With r2SCAN, we obtain for an O atom (bonded to 3 Ga; 3.80 Å from the defect) at an O vacancy holding one H (charge +1; as H on metal; the missing O was bonded to 2 Ga and 1 Zn; nearest metals Ga at 2.1 Å, Zn at 2.3 Å, Ga at 2.4 Å, Ga at 3.0 Å and Zn at 3.2 Å) in amorphous Ga-Zn oxide (Ga:Zn = 1:2) (remark: not checked against measurements; a learned potential made the glass; includes a lasting rearrangement of the glass; without the cell's charged background, about 0.2 eV higher per unit of positive charge; with the core hole its sign may differ) an initial-state O 1s core-level binding energy shift relative to the O average in the defect-free film of 0.69 eV and a ΔE_B(O 1s, initial state) with respect to the same site in the defect-free cell of 0.26 eV.
Calculations on an O atom (neighbours Ga at 1.84 Å (which has 4 O), In at 2.13 Å (5 O), In at 2.15 Å (5 O); 2.36 Å from the defect) at an O vacancy (charge 0; the missing O was bonded to 1 In, 1 Ga and 2 Zn; nearest metals Zn at 1.6 Å, Zn at 1.6 Å, In at 2.0 Å, Ga at 2.3 Å and Zn at 3.3 Å) in a-In–Ga–Zn–O with cation ratio In:Ga:Zn = 2:1:3 with r2SCAN (remark: not checked against measurements; a learned potential made the glass; with the core hole its sign may differ) yield an initial-state O 1s core-level binding energy shift relative to the O average in the defect-free film of 0.16 eV and a ΔE_B(O 1s, initial state) with respect to the same site in the defect-free cell of 0.69 eV.
Calculations on an O atom (neighbours Zn at 1.96 Å (which has 4 O), Zn at 2.01 Å (4 O), Zn at 2.12 Å (5 O), In at 2.13 Å (5 O)) in amorphous In-Zn oxide (In:Zn = 1:3) (defect-free, quenched sample 7) with r2SCAN (remark: not checked against measurements; a learned potential made the glass) yield an initial-state O 1s core-level binding energy shift relative to the O average in the defect-free film of 0.48 eV.
With r2SCAN, we obtain for an O atom (bonded to 3 In and 1 Ga; 2.94 Å from the defect) at an O vacancy (charge 0; the missing O was bonded to 2 In and 1 Ga; nearest metals In at 1.6 Å, Ga at 1.6 Å, In at 2.3 Å, In at 3.2 Å and Ga at 3.5 Å) in amorphous In-Ga oxide (In:Ga = 3:1) (remark: not checked against measurements; a learned potential made the glass; with the core hole its sign may differ) an initial-state O 1s core-level binding energy shift relative to the O average in the defect-free film of -0.12 eV and a ΔE_B(O 1s, initial state) with respect to the same site in the defect-free cell of -0.04 eV.
Calculations on an O atom (bonded to 2 In and 1 Ga; to 3 In and 1 Ga without the defect; 2.79 Å from the defect) at an O vacancy (charge +2; the missing O was bonded to 2 In and 1 Ga; nearest metals In at 2.1 Å, Ga at 2.2 Å, In at 2.5 Å, In at 2.9 Å and In at 3.1 Å) in indium gallium oxide (amorphous, 1 In per 2 Ga) with r2SCAN (remark: not checked against measurements; a learned potential made the glass; includes a lasting rearrangement of the glass; without the cell's charged background, about 0.2 eV higher per unit of positive charge; with the core hole its sign may differ) yield an initial-state O 1s core-level binding energy shift relative to the O average in the defect-free film of 0.04 eV and a ΔE_B(O 1s, initial state) with respect to the same site in the defect-free cell of -0.15 eV.
With r2SCAN, we obtain for an O atom (bonded to 2 In, 1 Ga and 1 Zn; 3.12 Å from the defect) at an O vacancy (charge +2; the missing O was bonded to 3 In and 1 Ga; nearest metals Ga at 2.3 Å, In at 2.6 Å, In at 2.6 Å, In at 2.6 Å and Zn at 2.7 Å) in a-In–Ga–Zn–O with cation ratio In:Ga:Zn = 4:1:1 (remark: not checked against measurements; a learned potential made the glass; without the cell's charged background, about 0.2 eV higher per unit of positive charge; with the core hole its sign may differ) an initial-state O 1s core-level binding energy shift relative to the O average in the defect-free film of 0.55 eV and a ΔE_B(O 1s, initial state) with respect to the same site in the defect-free cell of 0.16 eV.
Calculations on an O atom (bonded to 3 In and 1 Ga; 3.44 Å from the defect) at interstitial H (charge -1; as H on metal; nearest metals In at 2.0 Å, In at 2.0 Å, Ga at 3.0 Å, Ga at 3.2 Å and In at 3.5 Å) in amorphous In-Ga oxide (In:Ga = 2:1) with r2SCAN (remark: not checked against measurements; a learned potential made the glass; usually not the lowest form at this charge; includes a lasting rearrangement of the glass; without the cell's charged background, about 0.2 eV higher per unit of positive charge; with the core hole its sign may differ) yield an initial-state O 1s core-level binding energy shift relative to the O average in the defect-free film of 0.08 eV and a ΔE_B(O 1s, initial state) with respect to the same site in the defect-free cell of 0.19 eV.
With r2SCAN, we obtain for an O atom (bonded to 3 In and 1 Zn; 2.61 Å from the defect) at an O vacancy holding one H (charge -1; as H on metal; the missing O was bonded to 4 In; nearest metals In at 2.2 Å, In at 2.3 Å, In at 2.5 Å, In at 2.6 Å and Ga at 3.5 Å) in a-In–Ga–Zn–O with cation ratio In:Ga:Zn = 3:1:1 (remark: not checked against measurements; a learned potential made the glass; it may ionize in a larger cell; metals trap two of the electrons, and in HSE06 such forms are almost never as stable as charge +1; without the cell's charged background, about 0.2 eV higher per unit of positive charge; with the core hole its sign may differ) an initial-state O 1s core-level binding energy shift relative to the O average in the defect-free film of 0.35 eV and a ΔE_B(O 1s, initial state) with respect to the same site in the defect-free cell of 0.43 eV.